Computed values

Q: What does DFT-PBEsol give for GeSi8C (R3m) (+1% biaxial strain in the (10-10) plane)?
A: The frequency of the lowest Γ-point optical mode (negative values denote imaginary frequencies) is 68.78 cm-1.

Q: What does DFT-HSE06 give for Sc3InN4 (Pmmm) (-1.2% (010) biaxial strain)?
A: The theoretical direct gap Eg,dir is 1.842 eV.

Task: estimate the DD-PBE0 result for Cs5AgO2Te (P4/mmm).
Answer: theoretical bandgap 3.24 eV

Task: estimate the AM05 result for Ta2Ti3Mn (R-3m) (remark: doubtful: it includes the strain energy of another functional's geometry).
Answer: formation energy per atom -0.06 eV/atom

Task: estimate the HSE06+D3(BJ) result for AlSiS3 (C2/m).
Answer: formation energy per atom -0.91 eV/atom

Task: estimate the MS1 result for α-Ti (P6_3/mmc).
Answer: in-plane ρλ product 13.28 10⁻¹⁶ Ω m² and ρ0 × λ (∥ c) 9.863 10⁻¹⁶ Ω m²

Q: What does PET-OMat-S (machine-learned potential) give for CrAg3Te4 (P-43m)?
A: The speed of sound (longitudinal, polycrystalline) is 2.810 km/s, the aggregate shear-wave velocity VS is 1.642 km/s and the Debye temperature from elastic constants is 165.6 K.

Task: estimate the vdW-DF2 result for AgAuO2 (Cmcm).
Answer: density of electronic states g(E) within roughly 0.2 eV on either side of the Fermi level 0.134 states/eV per atom

Q: What does DFT-HSE06 give for ScAgSSe (R3m)?
A: The formation energy per atom is -1.37 eV/atom.

Task: estimate the SCAN result for TiGaAl2 (I4/mmm).
Answer: theoretical bandgap 0.00 eV

Task: estimate the DFT-PBEsol result for Ta8Pd (I4/mmm) (remark: without LO-TO splitting).
Answer: highest Γ-point phonon frequency 177 cm-1

Q: What does DFT-PBEsol give for Ca3PbF8 (Pm-3m) (remark: without LO-TO splitting)?
A: The highest Γ-point phonon frequency is 390 cm-1.

Q: What does DFT-PBEsol give for IrAgCu2 (P4/mmm) (remark: without LO-TO splitting)?
A: The highest Γ-point phonon frequency is 231 cm-1.

Task: estimate the DFT-r2SCAN result for BaMg2O3 (Immm) (+1.6% biaxial strain in the (100) plane).
Answer: volume per atom 13.4 A^3/atom

Task: estimate the vdW-DF2 result for Ru2ZnP (P4/mmm).
Answer: volume per atom 14.3 A^3/atom

Task: estimate the B3PW91 result for KLiO (P4/nmm).
Answer: theoretical bandgap 5.24 eV

Q: What does DFT-PBEsol give for In2SbAsS6 (Pmn21)?
A: The harmonic mean of the directional hole effective masses is 0.895 m_e, the Voigt–Reuss–Hill shear modulus is 13.14 GPa, the polycrystalline Young's modulus (Hill) is 33.71 GPa, the VRH Poisson's ratio is 0.283 and the speed of sound (longitudinal, polycrystalline) is 3.127 km/s.

Task: estimate the DFT-PBEsol result for In3PTe2 (I4/mmm).
Answer: formation energy per atom -0.17 eV/atom

Task: estimate the r2SCAN+rVV10 result for LiMn3S4F2 (P-3m1) (remark: without LO-TO splitting).
Answer: highest Γ-point phonon frequency 383 cm-1

Task: estimate the r2SCAN+SOC result for KIn3Br4 (Cmmm).
Answer: volume per atom 36.4 A^3/atom

Q: What does DFT-HSE06 give for LaIrAl (P-62m)?
A: The density of electronic states g(E) within roughly 0.2 eV on either side of the Fermi level is 0.575 states/eV per atom.

Q: What does DFT-PBEsol give for CaSiTeO6 (P312) (remark: doubtful)?
A: The c-axis component of the lattice thermal conductivity tensor at room temperature is 5.290 W/(m·K).

Q: What does DFT (LDA) give for KMgCdInSe2S2 (C2)?
A: The volume per atom is 26.2 A^3/atom.

Task: estimate the MACE-MPA-0 (machine-learned potential) result for Yb3LuCo8 (P-4m2).
Answer: bulk modulus 101 GPa

Task: estimate the DFT-PBEsol result for CaPdNiP2 (I-4m2).
Answer: in-plane ρλ product 14.50 10⁻¹⁶ Ω m², ρ0 × λ (∥ c) 9.371 10⁻¹⁶ Ω m², VRH Poisson's ratio 0.297, speed of sound (longitudinal, polycrystalline) 5.977 km/s, aggregate shear-wave velocity VS 3.213 km/s and Debye temperature from elastic constants 432.1 K

Task: estimate the rVV10 result for HfPtS4 (P-3m1) (remark: without LO-TO splitting).
Answer: highest Γ-point phonon frequency 323 cm-1

Q: What does TPSS give for ZrIn2Ga (I4/mmm)?
A: The formation energy per atom is -0.38 eV/atom.

Task: estimate the r2SCAN+D3(BJ)-ATM result for LaCu2Al (P6_3/mmc).
Answer: volume per atom 19.6 A^3/atom

Q: What does DFT-PBEsol give for LaZrCo2Si2 (P-3m1) (-3% equibiaxial strain in (0001), other strain components zero) (remark: without LO-TO splitting)?
A: The highest Γ-point phonon frequency is 379 cm-1.

Q: What does DFT-HSE06 give for L12 TaRh3 (uniaxial strain ∥ [110]: -3.6%) (remark: without LO-TO splitting)?
A: The highest Γ-point phonon frequency is 284 cm-1.

Task: estimate the DFT-PBEsol result for KCN (Pmmn).
Answer: frequency of the lowest Γ-point optical mode (negative values denote imaginary frequencies) 54.47 cm-1

Task: estimate the DFT-PBEsol result for LaCoP (I4_1md) (+1.6% (001) biaxial strain).
Answer: density of electronic states g(E) within roughly 0.2 eV on either side of the Fermi level 1.050 states/eV per atom, strain energy 5.405 meV atom⁻¹ and average in-plane normal stress (+ tensile, − compressive) 2.855 GPa